1. Ca(VO)2(PO4)2 (Fdd2): r2SCAN+U and HSE06 elastic constant (C44) 69.1 GPa, elastic constant (C55) 99.4 GPa, elastic constant (C66) 79.5 GPa
2. Ti2TlC (P63/mmc), electrons: r2SCAN + SOC (remark: The undoped crystal's own electrons and holes change the coefficient by 10 μV/K or more up to 10²¹ per cm³ at 300 K, up to 10²¹ at 600 K and up to 10²¹ at 900 K, and the second set's often at heavier doping and lower temperature too. Those values, of which some even have their sign reversed, hang on the overlap, and on giving electrons and holes the same relaxation time. r2SCAN can close a real gap. HSE06 gives these bands no gap) Seebeck coefficient at 900 K (doping 1e+18 per cm³) 29 μV/K, Seebeck coefficient at 900 K (doping 1e+19 per cm³) 29 μV/K, Seebeck coefficient at 900 K (doping 1e+20 per cm³) 29 μV/K, Seebeck coefficient at 900 K (doping 1e+21 per cm³) 28 μV/K
3. Cu2MnGeSe4 (I-42m): HSE06 electronic permittivity 7.98, refractive index 2.83, birefringence 0.130, reflectance below the gap 0.228, electronic polarisability 29.8 Å³ per formula unit
4. SrAl2Sb2 (R-3m), at 300 kelvin: r2SCAN+rVV10 lattice thermal conductivity within one 100 nm grain (a) 7.0 W/(m K), lattice thermal conductivity within one 100 nm grain (b) 7.0 W/(m K), lattice thermal conductivity within one 100 nm grain (c) 5.8 W/(m K)
5. MnGaAlO4 (Cmcm), at 300 kelvin: r2SCAN+U frequency below which heat is carried (50%) 87 cm-1, frequency below which heat is carried (90%) 203 cm-1
6. HgGeSe (Pmn21): r2SCAN and r2SCAN+rVV10 (remark: signs depend on the cell's orientation) Pockels coefficient (r33) 8.35 pm/V, Pockels coefficient (r13) 2.70 pm/V, Pockels coefficient (r23) 0.66 pm/V, Pockels coefficient (r42) 0.26 pm/V, Pockels coefficient (r51) -0.09 pm/V
7. SnI2 (C2/m), electron transport: HSE06 + SOC Seebeck coefficient at 900 K (doping 1e+18 per cm³) -613 μV/K, Seebeck coefficient at 900 K (doping 1e+19 per cm³) -417 μV/K, Seebeck coefficient at 900 K (doping 1e+20 per cm³) -236 μV/K, Seebeck coefficient at 900 K (doping 1e+21 per cm³) -80 μV/K
8. Y3In3HfSe8 (R-3m): r2SCAN and r2SCAN+rVV10 highest polar longitudinal frequency 230 cm-1
9. iodide sodalite (Na4Al3Si3O12I): r2SCAN strongest infrared line 989 cm-1, strongest infrared line's intensity 4560 km/mol, total infrared intensity 13055 km/mol, highest polar longitudinal frequency 1074 cm-1
10. ZnInAlS4 (I-4), at 600 K: r2SCAN frequency below which heat is carried in 100 nm grains (50%) 52 cm-1, frequency below which heat is carried in 100 nm grains (90%) 84 cm-1
11. BaZn3V2O8(OH)2 (R-3m), p-type transport: r2SCAN + SOC Seebeck coefficient at 300 K (doping 1e+18 per cm³) 699 μV/K, Seebeck coefficient at 300 K (doping 1e+19 per cm³) 501 μV/K, Seebeck coefficient at 300 K (doping 1e+20 per cm³) 305 μV/K, Seebeck coefficient at 300 K (doping 1e+21 per cm³) 122 μV/K
12. Ag3VO4 (C2/c): r2SCAN strongest infrared line 744 cm-1, strongest infrared line's intensity 1691 km/mol, total infrared intensity 4834 km/mol, highest polar longitudinal frequency 827 cm-1
13. Ba2La2Mn4O11 (Cmmm): r2SCAN+U mean phonon frequency (Ba) 106 cm-1, mean phonon frequency (La) 131 cm-1, mean phonon frequency (Mn) 284 cm-1, mean phonon frequency (O) 367 cm-1
14. PrZnSbO (P4/nmm), at 300 kelvin: r2SCAN median free path (heat carriers) 13 nm, median speed (heat carriers) 2.0 km/s, median lifetime (heat carriers) 7.3 ps
15. Mg2ScMoO6 (P1): r2SCAN+U isochoric specific heat at 298 K 0.655 J/(g K)
16. Ba2SnSbP (P2_1/m): HSE06 + SOC undoped conductivity over relaxation time (300 K) 0.026 ×10¹⁸ per Ω m s, undoped conductivity over relaxation time (600 K) 0.56 ×10¹⁸ per Ω m s, undoped conductivity over relaxation time (900 K) 1.9 ×10¹⁸ per Ω m s
17. Pd2Sb (Cmc2_1), p-type transport: HSE06 + SOC Seebeck coefficient at 300 K (doping 1e+18 per cm³) -4 μV/K, Seebeck coefficient at 300 K (doping 1e+19 per cm³) -4 μV/K, Seebeck coefficient at 300 K (doping 1e+20 per cm³) -4 μV/K, Seebeck coefficient at 300 K (doping 1e+21 per cm³) -1 μV/K
18. spinel MnFe2O4 (Fd-3m): r2SCAN+U mean linear thermal expansion (1000 K) 8.3 ppm/K, mean linear thermal expansion (1300 K) 8.4 ppm/K
19. BP3N6 (P21/c): HSE06 electronic permittivity 4.16, refractive index 2.04, birefringence 0.064, reflectance below the gap 0.117, electronic polarisability 11.7 Å³ per formula unit
20. SrCuSb (P6_3/mmc): r2SCAN+rVV10 rms displacement at 298 K (Sr, c) 0.096 Å, rms displacement at 298 K (Sr, perpendicular to c) 0.098 Å, rms displacement at 298 K (Cu, c) 0.127 Å, rms displacement at 298 K (Cu, perpendicular to c) 0.094 Å, rms displacement at 298 K (Sb, c) 0.104 Å, rms displacement at 298 K (Sb, perpendicular to c) 0.079 Å
21. CaTiF6 (Fm-3m), electrons: HSE06 + SOC (remark: The electrons are so heavy that they may hop rather than move in bands, which the calculation assumes) highest power factor over relaxation time (300 K) 20 ×10¹⁰ W/(m K² s), highest power factor over relaxation time (600 K) 16 ×10¹⁰ W/(m K² s), highest power factor over relaxation time (900 K) 12 ×10¹⁰ W/(m K² s)
22. BiMg2VO6 (Cmcm), p-type transport: r2SCAN + SOC Seebeck coefficient at 300 K (doping 1e+18 per cm³) 680 μV/K, Seebeck coefficient at 300 K (doping 1e+19 per cm³) 482 μV/K, Seebeck coefficient at 300 K (doping 1e+20 per cm³) 286 μV/K, Seebeck coefficient at 300 K (doping 1e+21 per cm³) 99 μV/K
23. Ba4SbPO (I4mm): r2SCAN and r2SCAN+rVV10 largest Pockels coefficient 5.45 pm/V, largest n3r 109 pm/V, largest n3r over the permittivity along the field 6.68 pm/V
24. MgZn2CrN4 (Pmn2_1), at 300 kelvin: r2SCAN frequency below which heat is carried in 100 nm grains (50%) 90 cm-1, frequency below which heat is carried in 100 nm grains (90%) 209 cm-1